## wurtzite ZnO in P63mc, In on Zn's site next to N on O's site, charge 0
DFT (r2SCAN) results
remark: such values missed their lab check, which had only other elements
initial-state Zn 2p binding-energy shift from the perfect crystal (mean over 3 atoms 2.4 Å from the defect's centre): -0.16 eV
initial-state Zn 2p binding-energy shift from the perfect crystal (one atom 4.1 Å from the defect's centre): -0.09 eV